Simulation summary

Ti6Nb3FeRu2 (space group Cmmm, #65), -4.5% strain applied along the [100] axis by MACE-MPA-0 (machine-learned potential) -> strain-induced change in total energy 9.127 meV atom⁻¹, uniaxial stress (tension positive) -3.899 GPa
RuCo3GeSi3 (space group R3), -3% biaxial strain in the (0001) plane, other dimensions held by PET-OMat-S (machine-learned potential) -> strain-induced change in total energy 32.66 meV atom⁻¹, mean in-plane stress (negative in compression) -15.88 GPa
Ta2PdS6 (space group C2/m, #12), +1.5% biaxial strain in (001), no Poisson relaxation by r2SCAN+D3(BJ) -> strain-induced change in total energy 3.464 meV atom⁻¹, mean in-plane stress (negative in compression) 1.942 GPa
In8As7Sb (space group R3, #146), +3% strain applied along the [11-20] axis by DFT-PBEsol -> strain-induced change in total energy 4.861 meV atom⁻¹, uniaxial stress (tension positive) 1.983 GPa
IrWO4 (space group I41md), +1.6% uniaxial strain along [100] by CHGNet 0.3.0 (machine-learned potential) -> strain-induced change in total energy 2.046 meV atom⁻¹, uniaxial stress (tension positive) 2.943 GPa
ZrB12 (zirconium dodecaboride) (space group Fm-3m, #225), biaxial ε∥ = +2.4%, (111) plane by CHGNet 0.3.0 (machine-learned potential) -> strain-induced change in total energy 8.726 meV atom⁻¹, mean in-plane stress (negative in compression) 6.968 GPa
CaPt2GaPb (space group P4/nmm), -1.6% biaxial strain in the (001) plane by PET-MAD-S 1.6 (machine-learned potential) -> strain-induced change in total energy 1.654 meV atom⁻¹, mean in-plane stress (negative in compression) -0.888 GPa
Co3PtCu4 (space group P2/m), -0.8% biaxial strain in the (001) plane by EAM (force field) -> strain-induced change in total energy 0.636 meV atom⁻¹, mean in-plane stress (negative in compression) -1.115 GPa